Calculated properties

With DFT (PBEsol), we obtain for perovskite SrTiO3 ((001) film clamped to the lattice of LaNiO3, space group I4cm, pseudocubic axes a ≤ b) (remark: not checked against measurements) an a-axis lattice constant of 3.796 Å, a lattice constant b of 3.796 Å, a c lattice parameter of 4.006 Å, a V/Z of 57.71 Å³ and a ⟨B–X–B⟩ angle (B = octahedral cation, X = bridging anion) of 168.0 °.